{"formula": "Zr2Nb2C3", "sg": "No. 166", "case": "neutral Nb-on-Zr antisite, 28-atom cell, chemical potentials of the pure elements", "xc": "optB88-vdW", "remark": "doubtful: it includes the strain energy of another functional's geometry", "formation energy E_f [eV]": 0.35}
{"formula": "Zr3AlC2 MAX phase", "case": "Hf replacing Zr (3-fold site), 1 out of 24", "xc": "DFT-PBEsol", "DOS within ~0.4 eV of E_F [states/eV per atom]": 0.305}
{"formula": "Pb6Se5", "sg": "C2/m", "case": "(010) surface, 12.6 Å film", "xc": "DFT-PBEsol", "IP [eV]": 4.39}
{"formula": "NiCo2O4", "sg": "No. 141", "case": "neutral O-site vacancy, 28 atoms/cell", "xc": "hybrid DFT (HSE06)", "net magnetic moment of the simulation cell (spin only) [μ_B]": 8, "largest on-site spin moment [μ_B]": 1.716}
{"formula": "Pt5Ge2", "sg": "C2/c", "xc": "PET-MAD-S 1.6 (machine-learned potential)", "remark": "doubtful", "E_f [eV atom⁻¹]": -0.37}
{"formula": "Mg3BN3", "sg": "No. 194", "case": "Cu replacing B, 1 out of 6", "xc": "hybrid DFT (HSE06)", "calculated maximum gap around the Fermi energy [eV]": 1.915, "calculated HOMO-LUMO gap [eV]": 0.619, "net magnetic moment of the simulation cell (spin only) [μ_B]": 2, "largest on-site spin moment [μ_B]": 0.538}
{"formula": "TiTaRu2", "sg": "No. 65", "case": "neutral Ta-site vacancy (next to 8 Ru, 4 Ta and 2 Ti), 24 atoms/cell", "xc": "AM05", "DOS within ~0.4 eV of E_F [states/eV per atom]": 0.465}
{"formula": "RbNaCuP", "sg": "No. 11", "case": "neutral Cu-site vacancy, 32-atom cell, chemical potentials of the pure elements", "xc": "DFT-PBEsol", "formation energy E_f [eV]": 1.31}
{"formula": "(1 1 0)-oriented Pd2B surface", "sg": "No. 58", "case": "slab thickness = 10.4 Å", "xc": "vdW-DF", "remark": "doubtful: it includes the strain energy of another functional's geometry", "E_surf [J m⁻²]": 1.23}
{"formula": "TaGa2Al", "case": "(100) slab, approximately 11 Å in thickness, {110}-oriented with respect to the parent tetragonal axes", "xc": "HISS", "DOS within ~0.2 eV of E_F [states/eV per atom]": 0.266}
{"formula": "Rh2Au3Zn4", "sg": "No. 164", "case": "neutral Rh-on-Au antisite (next to 6 Rh and 8 Zn), 36-atom cell, chemical potentials of the pure elements", "xc": "hybrid DFT (HSE06)", "remark": "doubtful: it includes the strain energy of another functional's geometry", "formation energy E_f [eV]": -0.73}
{"formula": "HgGePAs", "sg": "No. 9", "xc": "DFT-PBEsol", "average distance d_avg from Hg to the 4 nearest atoms [Å]": 2.584}